Simulation summary

monoclinic Al₂Pd₁₃ (C2/m, No. 12) by GGA-PBEsol → bulk modulus 199 GPa
hexagonal Al₅Li (P6/mmm, No. 191) by r²SCAN+rVV10 → volume 18.7 Å³ per atom
hexagonal ErInNi(112̄1) (P6̄2m, No. 189) by r²SCAN → adsorption energy of H by r2SCAN -0.91 eV, adsorption energy of CO by r2SCAN -2.04 eV, adsorption energy of H less that of CO by r2SCAN 1.13 eV
monoclinic CoFe₂Mn₆ (P2₁/m, No. 11) by r²SCAN → mean energy of a set of vacancies 1.62 eV
cubic perovskite O₃SiSr by HSE → theoretical band gap 4.73 eV
tetragonal GeZr₃(510) (P4₂/n, No. 86) by r²SCAN+rVV10 → surface energy 2.07 J/m²
hexagonal Mg₅Pd (P6̄2m, No. 189) by r²SCAN → bulk modulus 56 GPa
tetragonal AlCo₂(102) (P4/mmm, No. 123) by r²SCAN → work function 4.51 eV
monoclinic GeLi₂O₄Zn(032) (Pc, No. 7) by r²SCAN (remark: may be polar) → surface energy 0.97 J/m²
tetragonal AgF₆U (P4₂/mcm, No. 132) by r²SCAN+rVV10 → shear modulus 7 GPa, Young's modulus 19 GPa
triclinic AgBi₃Ge₆O₁₈ (P1, No. 1) by r²SCAN → volume 15.0 Å³ per atom
NaSrHfSbO6 (F-43m) by r²SCAN → energy of formation -2.71 eV per atom
tetragonal MoNb₄SiSn₂(110) (I4/mcm, No. 140) by r²SCAN → surface energy 1.71 J/m²
tetragonal AlCu₂La₂ (P4/mbm, No. 127) by r²SCAN+rVV10 → shear modulus 19 GPa, Young's modulus 53 GPa
L12 AgPt₃(111) by r²SCAN → adsorption energy of C by r2SCAN 1.509 eV, adsorption energy of CH3 by r2SCAN 0.45 eV, adsorption energy of C less that of CH3 by r2SCAN 1.06 eV
tetragonal OScSn(001) (P4/nmm, No. 129) by r²SCAN (remark: on the Sc side of (001), next to Sc) → energy of H2's fragments side by side in r2SCAN -0.86 eV
tetragonal DyP₂Rh₂(100) (P4/nmm, No. 129) by r²SCAN → surface energy 1.14 J/m²
stannite Cu2HgGeTe4 (I-42m), neutral Cu vacancy by r²SCAN → change of the net moment by a vacancy 0.00 μB
orthorhombic CuSnZr (Pnma, No. 62) by r²SCAN → density 8.12 g/cm³, energy above competing phases -28 meV/atom, cohesive energy 4.69 eV/atom, states at Fermi level 0.39 per eV per atom
monoclinic Nb₂S(001) (C2/m, No. 12) by r²SCAN → adsorption energy of whole H2O in r2SCAN -0.70 eV
triclinic AgGe₂O₄₈Si₂₁ (P1, No. 1) by r²SCAN → density 2.89 g/cm³, energy above competing phases 73 meV/atom, cohesive energy 6.13 eV/atom
cubic CTiZr (F4̄3m, No. 216) by r²SCAN → density 5.38 g/cm³, energy above competing phases 52 meV/atom, cohesive energy 6.69 eV/atom, states at Fermi level 0.32 per eV per atom
monoclinic Cu₇Ge₃ (C2/m, No. 12) by r²SCAN → density 8.62 g/cm³, energy above competing phases 87 meV/atom, cohesive energy 3.80 eV/atom, states at Fermi level 0.29 per eV per atom
cubic AgHf₂Re (Fm3̄m, No. 225) by r²SCAN → bulk modulus 174 GPa